First-principles data

Formula & Symmetry & Case & Theory & Remark & Formation enthalpy [eV] \\
\hline
HfTiMnRh & P4mm & neutral Rh-on-Hf antisite, 32-atom cell, from the pure elements & HSE06 hybrid DFT & doubtful: it includes the strain energy of another functional's geometry & 1.79 \\
tetragonal Ba2GeIn4Sn3 & P-4m2 & neutral point defect Ge_In (site 1 of 3), 30 atoms per supercell, pure elements as reference & DFT (PBEsol) & - & 0.31 \\
cubic intermetallic MgNbRuIr & F-43m & neutral point defect Mg_Nb, 32 atoms per supercell, pure elements as reference & r2SCAN meta-GGA & doubtful & 1.27 \\
hexagonal intermetallic MgZr6Sn & P-6m2 & neutral point defect V_Zr (site 2 of 2), 24 atoms per supercell, pure elements as reference & MACE-MPA-0 (machine-learned potential) & - & 1.84 \\
tetragonal intermetallic ZrPd6Zn & P4/mmm & neutral point defect Zn_Pd (site 2 of 2), 32 atoms per supercell, pure elements as reference & r2SCAN meta-GGA & - & -0.50 \\
AsSeCl & C2/m & neutral As-on-Se antisite, 36-atom cell, from the pure elements & optB88-vdW & doubtful: it includes the strain energy of another functional's geometry & 1.09 \\
hexagonal intermetallic TaRu3 & P63/mmc & neutral point defect V_Ru, ruthenium-rich, 24 atoms/cell & optB88-vdW & doubtful: it includes the strain energy of another functional's geometry & 1.90 \\
tetragonal strontium nickel gold nitride (Sr2NiAuN) & P4/mmm & neutral point defect H_i, 30 atoms per supercell, pure elements as reference & HSE06 hybrid DFT & doubtful: it includes the strain energy of another functional's geometry & 0.13 \\
Ti2Ir3Pt3 & Pmmm & neutral Ti vacancy, 32-atom cell, from the pure elements & r2SCAN meta-GGA & - & 4.55 \\
orthorhombic intermetallic Hf5ZrRu6 & Cmmm & neutral point defect Ru_Hf (site 2 of 3), 36 atoms per supercell, pure elements as reference & BEEF-vdW & doubtful: it includes the strain energy of another functional's geometry & 2.84 \\
monoclinic C3SiTa3Ti & Cm & neutral point defect H_i, 24 atoms per supercell, pure elements as reference & DFT-LDA & doubtful: it includes the strain energy of another functional's geometry & -0.20 \\
Sn5GeSi4 & Cm & neutral Ge interstitial, 30-atom cell, from the pure elements & r2SCAN+D3(BJ)-ATM & - & 3.34 \\
tetragonal vanadium palladium antimonide (VPd6Sb) & P4/mmm & neutral point defect v_Pd (next to 8 Pd and 4 Sb), 32 atoms per supercell, pure elements as reference & PET-OMat-S (machine-learned potential) & - & 0.73 \\
hexagonal C2SV4Zn & P-6m2 & neutral point defect v_Zn, 32 atoms per supercell, pure elements as reference & BEEF-vdW & - & 2.20 \\
YSc6InN8 & R3m & neutral N vacancy (site 8 of 8), 48-atom cell, from the pure elements & r2SCAN+D3(BJ)-ATM & doubtful: it includes the strain energy of another functional's geometry & 3.83 \\
Y4Bi3 & I-43d & neutral Bi interstitial, 28-atom cell, Y-rich & r2SCAN meta-GGA & - & 5.20 \\
monoclinic GeSiZr3 & C2/m & neutral point defect V_Zr (next to 4 Ge and 2 Si), 30 atoms per supercell, pure elements as reference & DFT (PBEsol) & - & 4.10 \\
Ca2Ni4InSi3 & P-4m2 & neutral Ca vacancy, 30-atom cell, from the pure elements & AM05 & doubtful: it includes the strain energy of another functional's geometry & 3.94 \\
triclinic Ga3In4SeTe6 & P-1 & neutral point defect Se_i, 28 atoms per supercell, pure elements as reference & HSE06 hybrid DFT & doubtful: it includes the strain energy of another functional's geometry & 1.29 \\
trigonal rubidium technetium fluoride (Rb2TcF6) & P-3m1 & neutral point defect Rb_i, 27 atoms per supercell, pure elements as reference & DFT (PBEsol) & - & 0.12 \\
tetragonal NPuTe & P4/nmm & neutral point defect V_N, 24 atoms per supercell, pure elements as reference & SevenNet-l3i5 (machine-learned potential) & doubtful: it includes the strain energy of another functional's geometry & 1.44 \\
hexagonal intermetallic MgNi & P63/mmc & neutral point defect V_Ni, nickel-rich, 36 atoms/cell & HSE06 hybrid DFT & doubtful: it includes the strain energy of another functional's geometry & 1.00 \\
orthorhombic gallium aluminum phosphide (Ga3Al5P8) & Amm2 & neutral point defect V_P (site 6 of 6), 32 atoms per supercell, pure elements as reference & MACE-MPA-0 (machine-learned potential) & - & 3.40 \\
CoAsO4 & Pnc2 & neutral Co-on-As antisite, 48-atom cell, from the pure elements & DFT (PBEsol) & - & 0.69 \\
Sn3Ge9Si2 & P1 & neutral Sn-on-Ge antisite (site 5 of 9), 28-atom cell, from the pure elements & DFT (PBEsol) & - & 0.19 \\
triclinic Hg2S6SeZn5 & P1 & neutral point defect V_Hg (next to 4 S), 28 atoms per supercell, pure elements as reference & DFT (PBEsol) & - & 2.50 \\
monoclinic cobalt aluminum silicide (CoAlSi) & P21/m & neutral point defect Co_Si, 36 atoms per supercell, pure elements as reference & HSE06 hybrid DFT & doubtful: it includes the strain energy of another functional's geometry & 1.70 \\
tetragonal intermetallic Pd8In2Bi & P4/mmm & neutral point defect In_i, 33 atoms per supercell, pure elements as reference & HSE06 hybrid DFT & doubtful: it includes the strain energy of another functional's geometry & 0.07 \\
Y4S3O4 & Amm2 & neutral Y vacancy (site 3 of 3), 33-atom cell, from the pure elements & DFT-LDA & doubtful: it includes the strain energy of another functional's geometry & 11.25 \\
RhCoCu2Al6 & P3m1 & neutral Rh-on-Al antisite (next to 6 Al, 3 Co, 1 Cu and 1 Rh), 30-atom cell, from the pure elements & SevenNet-0 (machine-learned potential) & - & 0.08 \\
tetragonal yttrium platinum palladium germanide (Y2Pt3PdGe4) & P-4m2 & neutral point defect V_Pt (4-fold site), 30 atoms per supercell, pure elements as reference & DFT (PBEsol) & - & 1.79 \\
rhombohedral titanium indium sulfide (Ti3InS6) & R-3 & neutral point defect V_Ti (site 1 of 2), 40 atoms per supercell, pure elements as reference & DFT (PBEsol) & - & 5.26 \\